Computed values

A Cl atom (bonded to Ti, and to Hf of the surface) of intact adsorbed TiCl4 on monoclinic HfO$_{2}$ ($\bar{1}$11) surface after fluorination (18.3 × 10¹⁴ F atoms/cm²) (areal coverage of 0.76 per square nanometer) was studied in PBEsol ΔSCF on r2SCAN+rVV10 geometries (remark: its lab check passed, but had no case like this; the surface is metastable, as it has a lower form; partly dissociated, with a bond stretched by over 18%; a bond of the surface opens), where its Cl 2p3/2 binding energy (referenced to the vacuum level of the adsorbate-free surface, calibrated to one measured line) equals 205.31 eV. A Cl atom (bonded to Ti of the surface) of the adsorbed product of the step ZrCl4 → ZrCl3* + Cl* on pristine TiN (100) facet (areal coverage of 0.86 per square nanometer) was studied in PBEsol ΔSCF on r2SCAN+rVV10 geometries (remark: its lab check passed, but had no case like this; the product may have lower forms), where its Cl 2p3/2 binding energy (referenced to the Fermi level, calibrated to one measured line) equals 198.02 eV. A Cl atom (bonded to Mo) of intact adsorbed MoO2Cl2 on anatase TiO$_{2}$(001) hydroxylated to 4.7 terminal OH groups/nm² (areal coverage of 0.78 per square nanometer) was studied in r2SCAN ΔSCF on r2SCAN+rVV10 geometries (remark: its lab check passed, but had no case like this; the real surface's full reconstruction is left out), where its Cl 2p3/2 binding energy (referenced to the vacuum level of the adsorbate-free surface, calibrated to one measured line) equals 204.96 eV. A Cl atom (bonded to Si of the surface) of reacted SiHCl3 (split into Cl2HSi (on N and Si) and Cl (on Si)) on beta-Si$_{3}$N$_{4}$ (0001) (clean surface) (areal coverage of 0.67 per square nanometer) was studied in r2SCAN ΔSCF on r2SCAN+rVV10 geometries (remark: its lab check passed, but had no case like this; the surface is metastable, as it has a lower form; other products may be lower), where its Cl 2p3/2 binding energy (referenced to the vacuum level of the adsorbate-free surface, calibrated to one measured line) equals 205.05 eV. Within HSE06 ΔSCF on r2SCAN+rVV10 geometries, a Cl atom (in ClOS; bonded to S, and to Zr of the surface) of reacted SOCl2 (split into ClOS (on O and Zr) and Cl (on Zr)) on ZrO$_{2}$($\bar{1}$11) (monoclinic, clean surface) (areal coverage of 0.75 per square nanometer) (remark: its lab check passed, but had no case like this; other products may be lower) is found to have a Cl 2p3/2 binding energy (referenced to the vacuum level of the adsorbate-free surface, calibrated to one measured line) of 204.02 eV. A Cl atom (in Cl2HSi; bonded to Si) of reacted SiHCl3 (split into Cl2HSi (on Ga and N) and Cl (on Ga)) on pristine GaN (10$\bar{1}$0) facet (areal coverage of 1.01 per square nanometer) was studied in HSE06 ΔSCF on r2SCAN+rVV10 geometries (remark: its lab check passed, but had no case like this; other products may be lower), where its Cl 2p3/2 binding energy (referenced to the vacuum level of the adsorbate-free surface, calibrated to one measured line) equals 204.83 eV. A Cl atom (bonded to Mo, and to 2 Cu of the surface) of intact adsorbed MoO2Cl2 on pristine Cu(100) (areal coverage of 0.99 per square nanometer) was studied in r2SCAN ΔSCF on r2SCAN+rVV10 geometries (remark: its lab check passed, but had no case like this; at best metastable, as a reacted form is lower), where its Cl 2p3/2 binding energy (referenced to the Fermi level, calibrated to one measured line) equals 198.41 eV. A Cl atom (bonded to Ti of the surface; one of 2 alike) of reacted SiCl2 (split into Si (on Si and Ti) and 2 × Cl (on Ti)) on clean C54-TiSi$_{2}$(001) (areal coverage of 0.64 per square nanometer) was studied in r2SCAN ΔSCF on r2SCAN+rVV10 geometries (remark: its lab check passed, but had no case like this; the thin slab distorts; the surface is metastable, as it has a lower form; other products may be lower), where its Cl 2p3/2 binding energy (referenced to the Fermi level, calibrated to one measured line) equals 197.96 eV. Within HSE06 ΔSCF on r2SCAN+rVV10 geometries, a Cl atom (bonded to Zr; accepting an H bond from O; one of 4 alike) of intact adsorbed ZrCl4 on AlN(0001) with three OH and one H$_{2}$O per four outermost Al atoms, one on each (areal coverage of 1.00 per square nanometer) (remark: its lab check passed, but had no case like this; the slab has an unscreened polarization field; the surface is metastable, as it has a lower form; partly dissociated, with a bond stretched by over 18%; the slab's own field lowers the top's lines by roughly 0.55 eV against the substrate's; a bond of the surface opens) is found to have a Cl 2p3/2 binding energy (referenced to the vacuum level of the adsorbate-free surface, calibrated to one measured line) of 202.72 eV. Within RPBE ΔSCF on r2SCAN+rVV10 geometries, a Cl atom (in ClSi; bonded to Si, and to Ta of the surface) of reacted SiCl2 (split into ClSi (on N and Ta) and Cl (on Ta)) on distorted cubic TaN(100) without adsorbates (areal coverage of 0.65 per square nanometer) (remark: its lab check passed, but had no case like this; the thin slab distorts; the surface is metastable, as it has a lower form; includes a rearrangement of the slab; the slab is probably too thin, so it may be 0.4 eV off; other products may be lower) is found to have a Cl 2p3/2 binding energy (referenced to the Fermi level, calibrated to one measured line) of 199.46 eV. A surface Cl atom (bonded to Si and Ge; 0.8 Å below the adsorbate-free surface's top heavy atom) beside intact adsorbed O2 on chlorine-passivated Si$_{0.5}$Ge$_{0.5}$(100)-2×1 surface (one Cl on each dimer atom) (areal coverage of 0.82 per square nanometer) was studied in PBEsol ΔSCF on r2SCAN+rVV10 geometries (remark: one random arrangement of the alloy; at best metastable, as a reacted form is lower; a bond of the surface opens), where its Cl 2p3/2 binding energy (referenced to the vacuum level of the adsorbate-free surface, calibrated to one measured line) equals 205.42 eV. Within HSE06 ΔSCF on r2SCAN+rVV10 geometries, a Cl atom (bonded to Mo) of intact adsorbed MoO2Cl2 on bare Si(100) in the p(2×2) buckled-dimer reconstruction (areal coverage of 0.85 per square nanometer) (remark: its lab check passed, but had no case like this; at best metastable, as a reacted form is lower; less sure, as electrons probably drifted into a level that the hole pulls down) is found to have a Cl 2p3/2 binding energy (referenced to the vacuum level of the adsorbate-free surface, calibrated to one measured line) of 203.86 eV. A Cl atom (bonded to Hf, and to Al of the surface; one of 3 alike) of intact adsorbed HfCl4 on pristine α-Al$_{2}$O$_{3}$(1$\bar{1}$02) (areal coverage of 0.82 per square nanometer) was studied in HSE06 ΔSCF on r2SCAN+rVV10 geometries (remark: its lab check passed, but had no case like this), where its Cl 2p3/2 binding energy (referenced to the vacuum level of the adsorbate-free surface, calibrated to one measured line) equals 204.35 eV. A Cl atom (in Cl2Si; bonded to Si; one of 2 alike) of reacted SiCl2 (turned into CH3Cl2Si (with CH3 from the slab, on Si)) on α-cristobalite SiO$_{2}$ (101) with a trimethylsiloxy grafting density of 2.4 nm⁻² and a surface OH density of 2.4 nm⁻² (areal coverage of 0.61 per square nanometer) was studied in PBEsol ΔSCF on r2SCAN+rVV10 geometries (remark: its lab check passed, but had no case like this; one of several forms of this termination; other products may be lower), where its Cl 2p3/2 binding energy (referenced to the vacuum level of the adsorbate-free surface, calibrated to one measured line) equals 204.25 eV. A Cl atom (bonded to In, and to Ir of the surface; one of 2 alike) of intact adsorbed InCl3 on 0.25 ML O(fcc)/Ir(111)-(2×2) (areal coverage of 0.98 per square nanometer) was studied in r2SCAN ΔSCF on r2SCAN+rVV10 geometries (remark: its lab check passed, but had no case like this; partly dissociated, with a bond stretched by over 18%), where its Cl 2p3/2 binding energy (referenced to the Fermi level, calibrated to one measured line) equals 197.44 eV. Within RPBE ΔSCF on r2SCAN+rVV10 geometries, a Cl atom (bonded to Ge, and to Si of the surface) of intact adsorbed GeCl4 on bare NiSi(010), in the setting Pnma, whose b is the shortest axis (coverage 0.89 per nm²) (remark: its lab check passed, but had no case like this; the thin slab distorts; the surface is metastable, as it has a lower form; partly dissociated, with a bond stretched by over 18%; at best metastable, as a reacted form is lower) is found to have a Cl 2p3/2 binding energy (referenced to the Fermi level, calibrated to one measured line) of 199.09 eV. A Cl atom (bonded to 3 Co of the surface) of the adsorbed product of the step WCl5 → WCl4* + Cl* on pristine Co(0001) (areal coverage of 1.19 per square nanometer) was studied in PBEsol ΔSCF on r2SCAN+rVV10 geometries (remark: its lab check passed, but had no case like this; the program warned about the relaxation's electronic state; the product may have lower forms), where its Cl 2p3/2 binding energy (referenced to the Fermi level, calibrated to one measured line) equals 198.66 eV. A Cl atom (bonded to Hf; Cl-Hf 2.36 Å) of intact adsorbed HfCl4 on bare β-Ga2O3(010) (coverage 0.73 per nm²) was studied in PBEsol ΔSCF on r2SCAN+rVV10 geometries (remark: its lab check passed, but had no case like this; the surface is metastable, as it has a lower form; at best metastable, as a reacted form is lower; a bond of the surface opens), where its Cl 2p3/2 binding energy (referenced to the vacuum level of the adsorbate-free surface, calibrated to one measured line) equals 204.13 eV.